{"formula": "SrCaIrRh₃", "sg": "No. 160", "case": "+2% (112̄0) biaxial strain", "xc": "DFT (PBEsol)", "average volume per atom [Å³/atom]": 18}
{"formula": "Co₆ZnGe", "sg": "No. 123", "case": "non-spin-polarized", "xc": "rev-vdW-DF2", "density of states within about 0.2 eV of the Fermi energy [states/eV per atom]": 2.200}
{"formula": "Ru₂PtAl₃", "sg": "No. 123", "case": "under an applied pressure of 10 GPa", "xc": "r2SCAN meta-GGA", "lattice parameter a [angstrom]": 2.976, "c lattice constant [angstrom]": 8.794, "mass per unit volume [g/cm3]": 10.19, "⟨d_NN⟩ [angstrom]": 2.532, "shortest Ru nearest-neighbour distance [angstrom]": 2.499, "maximum distance from Ru to its first-shell neighbors [angstrom]": 2.565}
{"formula": "BaMnSb₂", "sg": "No. 129", "xc": "DFT (PBEsol)", "calculated band-gap energy [eV]": 0.0}
{"formula": "SrBaHf₂O₆", "sg": "No. 123", "xc": "SevenNet-l3i5 (machine-learned potential)", "average volume per atom [Å³/atom]": 15}
{"formula": "Mg₂CoAl", "sg": "No. 194", "case": "keeping the Mg₂PtAl lattice", "xc": "HSE06 hybrid DFT", "calculated band-gap energy [eV]": 0.0}
{"formula": "Sn4GeSi3", "sg": "Cm", "case": "+0.8% biaxial strain in the (001) plane", "xc": "DFT (PBEsol)", "density of states within about 0.2 eV of the Fermi energy [states/eV per atom]": 0.064, "strain-induced change in total energy [meV atom⁻¹]": 1.005, "average of the two in-plane principal stresses (tension taken as positive) [GPa]": 0.816}
{"formula": "Ti₃S₄SeTe", "sg": "No. 156", "case": "under an applied pressure of 4 GPa", "xc": "TASK", "density of states within about 0.2 eV of the Fermi energy [states/eV per atom]": 0.267}
{"formula": "Nb₅MoSi₂", "sg": "No. 115", "case": "keeping the V₅MoSi₂ lattice", "xc": "r2SCAN meta-GGA", "reflectance at 589 nm [%]": 62.21, "refractive index at a wavelength of 589 nm": 3.358, "extinction coefficient at 589 nm": 4.069, "refractive index at a wavelength of 193 nm": 1.856, "extinction coefficient at 193 nm": 2.935}
{"formula": "MgZnSSe", "sg": "R3m", "xc": "HSE06@PBE", "calculated band-gap energy [eV]": 3.0}
{"formula": "WCu₆Al₅", "sg": "No. 65", "xc": "DFT-LDA", "density of states within about 0.4 eV of the Fermi energy [states/eV per atom]": 0.391}
{"formula": "Hg₂AgSb", "sg": "No. 38", "xc": "r2SCAN meta-GGA", "remark": "doubtful", "density of states within about 0.2 eV of the Fermi energy [states/eV per atom]": 0.164, "Fermi-surface average of v_F [10⁵ m/s]": 7.511}
{"formula": "C₆H₁₂N₂O₈", "sg": "No. 2", "case": "under an applied pressure of 2 GPa", "xc": "HSE06+D3", "remark": "doubtful", "electron band mass [mₑ]": 3.71}
{"formula": "Ag3CuSe2", "sg": "Ibam", "xc": "PET-OMAD-S (machine-learned potential)", "remark": "doubtful: it relaxed to a cell whose proportions differ from the given one's by over 8%", "total energy with respect to the R32 structure [meV atom⁻¹]": 3.61}
{"formula": "NaPrRuH₆", "sg": "No. 216", "xc": "DFT (PBEsol)", "formation energy [eV/atom]": -0.5}
{"formula": "LiCuZnHfS₄", "sg": "No. 16", "case": "uniaxial strain ε = -1% along [010]", "xc": "HSE06 hybrid DFT", "calculated band-gap energy [eV]": 2.5}